Calculated properties

Formula	System	Theory	Remark	Harmonic free energy of adsorption at 10 Pa and 200 °C [eV]	Harmonic free energy of adsorption at 10 Pa and 300 °C [eV]	Harmonic free energy of adsorption at 10 Pa and 400 °C [eV]
cyclo[CH2CH2CH2CH2CH2] ring on Al-terminated D0₂₃-structured ZrAl3(110)	-	optB88-vdW//rev-vdW-DF2	the same calculation in rev-vdW-DF2 missed its lab check on binding energies	0.65	0.87	1.09
Al(Me-amd)I2 adsorbed on Al-terminated NiAl(100)	Me-amd: N,N'-dimethylacetamidinate	RPBE//rev-vdW-DF2	the same calculation in rev-vdW-DF2 missed its lab check on binding energies; a bond is so stretched that an adsorbate may be little more than its pieces	0.26	0.62	0.96
CH3(ads) on Ni2Al3(10-11) with Al termination	-	RPBE//rev-vdW-DF2	the same calculation in rev-vdW-DF2 missed its lab check on binding energies	-1.09	-0.87	-0.64
NO_ads on iridium (100)	-	RPBE//rev-vdW-DF2	the same calculation in rev-vdW-DF2 missed its lab check on binding energies	-0.77	-0.52	-0.28
CH2CCH2 on Al/Cu-terminated η2-CuAl(001) (axis setting b < c < a)	-	RPBE//rev-vdW-DF2	the same calculation in rev-vdW-DF2 missed its lab check on binding energies	-0.25	0.02	0.29
CH3C(CH2)NH2 adsorbed on Ni/Si-terminated NiSi(010) (axes b < a < c)	-	optB88-vdW//rev-vdW-DF2	the same calculation in rev-vdW-DF2 missed its lab check on binding energies	-0.87	-0.56	-0.25
SiI3CH3 adsorbed on Si-terminated Mo5Si3(110)	-	r²SCAN+rVV10//rev-vdW-DF2	the same calculation in rev-vdW-DF2 missed its lab check on binding energies	0.48	0.75	1.02
Si(CH3)3(OCH(CH2N(CH3)2)(CH3)) adsorbed on Cu(111)	-	r²SCAN+rVV10//rev-vdW-DF2	the same calculation in rev-vdW-DF2 missed its lab check on binding energies	0.21	0.50	0.79
Si/Ti-terminated Ti5Si3(0001) with adsorbed NO	-	RPBE//rev-vdW-DF2	the same calculation in rev-vdW-DF2 missed its lab check on binding energies; the program warned about an electronic state	-2.44	-2.18	-1.93
O2 adsorbed on Rh(100)	-	RPBE//rev-vdW-DF2	the same calculation in rev-vdW-DF2 missed its lab check on binding energies	-0.07	0.18	0.42
cyclo-CH2CH2CH2CH2CH2CH2/RuAl(110) (Al/Ru termination)	-	rev-vdW-DF2	this method missed its lab check on binding energies	0.35	0.59	0.82
SiF3CH3 on the Si/Ti-terminated C54 TiSi2(131) surface (a < b < c setting)	-	r²SCAN+rVV10//rev-vdW-DF2	the same calculation in rev-vdW-DF2 missed its lab check on binding energies	0.29	0.52	0.75